## VO in Pmmn, transition: Néel
r2SCAN+U fit to orders, Monte Carlo results
Néel temperature by the fit to orders: 734 K